DFT results

PBEsol run on Co-Pt-Ni-Al compound CoPtNi2Al4 (P4mm, #99), (110) facet, 6.1-Å-thick slab finished: work function φ = 4.88 eV
HSE06 run on Cs2SeF4Cl2 (I4/m), (101) surface, 17.4 Å film (remark: doubtful: it includes the strain energy of another functional's geometry) finished: specific surface energy = 0.08 J/m²
LDA run on Cs3Rb2I5, (100) film, about 8 Å thick ({211} on the underlying cubic axes), with Tl for the outermost Cs finished: calculated band gap Eg = 1.94 eV
r²SCAN+rVV10 run on ordered W0.5Mo0.5S2, vanadium incorporated on the molybdenum sublattice in a sheet, 1/6 substitution finished: substitutional energy = 0.24 eV